Calculated properties

HSE06 gives an O vacancy near the interface of nitrided SiO2 on the polar faces of 4H-SiC (5.5 Å into the amorphous SiO2 from interface 1, the Si face, (0001), of 4H-SiC against nitrided SiO2, at a site bonded to 2 Si) (remark: one site in one model; a metastable level; not converged with the cell's size; this method missed its lab check) a transition level above valence band of 4H-SiC (+2/+1) of 1.00 eV, a transition level below conduction band of 4H-SiC (+2/+1) of 2.13 eV, a transition level above valence band of amorphous SiO2 (+2/+1) of 3.51 eV and a transition level below conduction band of amorphous SiO2 (+2/+1) of 3.96 eV.